DFT results

[HSE06+D3] tin platinum oxide SnPt2O6 [C2/m, no. 12], sheet, 2 monolayers: calculated E_gap = 3.4 eV
[HSE06] W-Ag compound WAg [Cmme, no. 67], (100) slab, 4.7 Å thin film: near-Fermi-level density of states (DOS, window half-width ≈ 0.2 eV) = 0.520 states/eV per atom
[r2SCAN] Zr-Ir-Pt compound Zr4IrPt [P4/mcc, no. 124], neutral native Pt interstitial (Pt_i), cell size N_atoms = 24 (remark: doubtful: the average over energy may be far from the value at the Fermi level itself, and can even change the other way): near-Fermi-level density of states (DOS, window half-width ≈ 0.4 eV) = 0.959 states/eV per atom
[optB86b-vdW] D022 niobium trialuminide, neutral antisite Nb on the Al sublattice (NbAl) (site 2 of 2), supercell of 36 atoms, under niobium-rich conditions (remark: doubtful: it includes the strain energy of another functional's geometry): formation energy E_f = 1.5 eV
[r2SCAN] Sc-Ir-Zn compound Sc3Ir2Zn [P4/mmm, no. 123], (110) slab, 4.5 Å thin film: surface energy = 1.5 J m-2
[r2SCAN+rVV10] calcium nickel gallium carbide Ca2Ni2GaC [Immm, no. 71], neutral antisite Ga on the Ca sublattice (GaCa), cell size N_atoms = 24: near-Fermi-level density of states (DOS, window half-width ≈ 0.4 eV) = 0.395 states/eV per atom
[r2SCAN+D3(BJ)] BiSbSe2Te [P2_1/m, no. 11], sheet, 2 monolayers: ionization potential = 5.5 eV
[PET-OMAD-S (machine-learned potential)] cesium aluminum telluride CsAlTe2 [I4/mcm, no. 140], (100) slab, 9.0 Å thin film: surface energy = 0.2 J m-2